DFT results

When the reaction H* + H* → H2(g) (recombinative desorption) at the two atoms of one dimer (Ge-H and Ge-H) on otherwise unpassivated Si(001)-(2×1) with Ge in the topmost layer (2.36 nm² cell) is calculated with transition-state theory on r2SCAN+rVV10 (remark: this method missed its lab check on barriers; a higher saddle may lie on the way; other bonds change too; the surface rearranged as it relaxed), the log10 of the rate constant in s⁻¹ at 400 °C is -0.9, the log10 of the rate constant in s⁻¹ at 600 °C is 2.5, the log10 of the rate constant in s⁻¹ at 800 °C is 4.6 and the log10 of the rate constant in s⁻¹ at 1000 °C is 6.0. When the reaction H* + H* → H2(g) (recombinative desorption) at two bonded surface atoms (Si-H and Si-H) on H-passivated Si(110) (1.25 nm² cell) is calculated with transition-state theory on RPBE//r2SCAN+rVV10 (remark: r2SCAN+rVV10 missed its lab check on barriers), the log10 of the rate constant in s⁻¹ at 400 °C is -6.3, the log10 of the rate constant in s⁻¹ at 600 °C is -1.7, the log10 of the rate constant in s⁻¹ at 800 °C is 1.1 and the log10 of the rate constant in s⁻¹ at 1000 °C is 3.1. We ran transition-state theory on HSE06-D3(BJ)//r2SCAN+rVV10 on the reaction O-Hf(C5H5)(NMe2)2* + O3 → O-Hf(NMe2)2(C5H5O3)* (oxidant's insertion; following O-H* + HfCp(NMe2)3 → O-Hf(C5H5)(NMe2)2* + HNMe2; the grafted Hf is bonded to one O of the surface) on α-cristobalite SiO2(101) with 4.9 single silanols per nm² (1.63 nm² cell) (remark: not checked against measurements; a lower path may exist; a spin crossing wasn't calculated; an electron probably moves on adsorption; its electronic state is in doubt; one determinant describes ozone poorly; the surface has already gained unpaired spins) and found that its log10[k(100 °C)/s⁻¹], starting from the adsorbed state is 3.1, its log10[k(200 °C)/s⁻¹], starting from the adsorbed state is 4.9, its log10[k(300 °C)/s⁻¹], starting from the adsorbed state is 6.0 and its log10[k(400 °C)/s⁻¹], starting from the adsorbed state is 6.8.